1. Ba2SrSn2O7 (I4/mmm), at 5 GPa: DFT (r2SCAN) ΔV/V -3.495 %
2. NaNCO (R3m), at 4 GPa: DFT (PBEsol) ΔV/V -11.53 %
3. Zr4SnC2Sb (P-6m2), at 3 GPa: DFT (r2SCAN) ΔV/V -2.061 %
4. C2H7N3O2 (P-1), at 2 GPa: r2SCAN+D3(BJ) ΔV/V -6.779 %
5. GeC (P3m1), at 5 GPa: DFT (r2SCAN) ΔV/V -2.481 %
6. NbWCN (P3m1), at 9 GPa: DFT (r2SCAN) ΔV/V -2.601 %
7. Sc5GaTe4 (I4/m), at 1 GPa: DFT (r2SCAN) ΔV/V -1.519 %
8. K2AlF6 (P-3m1), at 10 GPa: DFT (r2SCAN) ΔV/V -15.59 %
9. CoAg (R-3m), at 6 GPa: DFT (PBEsol) ΔV/V -3.472 %
10. InGa7Se5S3 (P3m1), at 1.5 GPa: HSE06+D3 ΔV/V -4.968 %
11. BaBiF6 (R-3m), at 4 GPa: DFT (r2SCAN) ΔV/V -5.904 %
12. Kr (P63/mmc), at 8 GPa: HSE06+D3 ΔV/V -47.76 %
13. YLu5Ru4Ni2 (I4/mmm), at 3 GPa: DFT (r2SCAN) ΔV/V -2.349 %
14. Fe6CN2 (P-31m), at 5 GPa: DFT (PBEsol) ΔV/V -1.875 %
15. CaGaSn (P63/mmc), at 2 GPa: DFT (r2SCAN) ΔV/V -4.029 %
16. Ge4SiC5 (R3m), at 2 GPa: r2SCAN+rVV10 ΔV/V -1.938 %
17. S (I4/mmm), at 2 GPa: r2SCAN+D3(BJ) ΔV/V -6.314 %
18. Ge5SSe3Te (R3m), at 2 GPa: DFT (PBEsol) ΔV/V -3.667 %
19. MgPb2ZnS4 (I-4), at 3 GPa: DFT (PBEsol) (remark: doubtful: the cells may differ in a second way, such as a distortion that only some of them made, so their differences needn't come from the stated change) ΔV/V -18.48 %
20. Pb2Mg2SSe3 (P4mm), at 1.5 GPa: hybrid DFT (HSE06) ΔV/V -2.826 %
21. Hf2Zr2C3O (R-3m), at 5 GPa: DFT (r2SCAN) ΔV/V -2.103 %
22. CO2 (R-3c), at 2 GPa: HSE06+D3 ΔV/V -15.12 %
23. HfOI2 (R3m), at 1.5 GPa: HSE06+D3 ΔV/V -4.880 %
24. Mn2IrCo2PdGa2 (P-4m2), at 2 GPa: DFT (r2SCAN) ΔV/V -1.112 %